Calculated properties

formula, space group, case, functional, remark, result
orthorhombic CsPS3, Immm, "V(Cs)[0], 40-atom host supercell", HSE06 hybrid DFT, -, computed ε(lowest unoccupied) − ε(highest occupied) 0.000 eV
hexagonal YHBrI, P63mc, "2D sheet, 1-layer-thick film", HSE06+D3, doubtful, E_vac − E_CBM 2.30 eV
tetragonal SrScAs, P4/nmm, -, r2SCAN meta-GGA, -, unit cell dimension a 4.277 Å; length of lattice vector c 9.761 Å
monoclinic HfTi3CrN4, Cm, -, HSE06 hybrid DFT, -, computed E_gap 0.00 eV
tetragonal TiTaNbRu3, P4mm, "Nb(Ta)[0], 24-atom host supercell", DFT (PBEsol), -, density of states within about 0.4 eV of the Fermi energy 0.788 states/eV per atom
Hf5In3, -, "film, in (110) orientation,, around 11 Å thick, {100} surface in the parent cubic setting", r2SCAN meta-GGA, -, computed E_gap 0.00 eV
cubic BaW4O12, Im-3m, -, HSE06 hybrid DFT, -, density of states within about 0.4 eV of the Fermi energy 0.142 states/eV per atom
tetragonal Ni5GeSi, P4/mmm, "Sn(Ge), 1/4 substitution", PET-OMAD-S (machine-learned potential), -, substitution energy 0.46 eV
Sn3Si5, I-42m, "Bi substituting for Sn (site 2 of 2), 1 in 15", r2SCAN meta-GGA, -, unit cell dimension a 5.893 Å; length of lattice vector c 11.71 Å; average bond length at the dopant site (4 nearest neighbors) 2.752 Å; change in cell volume per atom 0.891 %
tetragonal CaLa4Y, P4/mmm, -, mBEEF, -, density of states within about 0.2 eV of the Fermi energy 1.351 states/eV per atom
triclinic H2InPO5, P-1, "V(O)[0] (site 5 of 5), 36-atom host supercell", HSE06 hybrid DFT, -, average outward relaxation of the first-neighbor shell around the defect 0.075 Å; maximum host-atom displacement 0.974 Å
trigonal RbAg3Se2, P-3m1, -, DFT (PBEsol), -, hole effective mass (harmonic mean over directions) 0.499 m_0; shear modulus (VRH average) 8.24 GPa; modulus of elasticity (Hill average) 20.53 GPa; elastic constant C11 37.19 GPa; elastic constant C12 13.63 GPa; elastic constant C13 9.68 GPa
tetragonal UBi2, P4/nmm, "Mg(Bi) (5-fold site), doped with 25% magnesium", DFT (PBEsol), not the ground state, density of states within about 0.4 eV of the Fermi energy 2.496 states/eV per atom; electron spin polarization in an energy window around EF 80.40 %; total magnetic moment per cell 5.933 μB; highest spin magnetic moment among all atomic sites 2.533 μB
tetragonal Sc2IrPd3Si4, P-4m2, -, r2SCAN+SOC, -, density of states within about 0.4 eV of the Fermi energy 0.395 states/eV per atom
hexagonal IrCo11, P-6m2, -, HSE06 hybrid DFT, doubtful: it includes the strain energy of another functional's geometry, ΔEf 0.01 eV/atom
rhombohedral V2CGe, R3m, "(11-20) surface, d_slab = 5.9 Å", DFT (PBEsol), -, surface energy 2.77 J/m2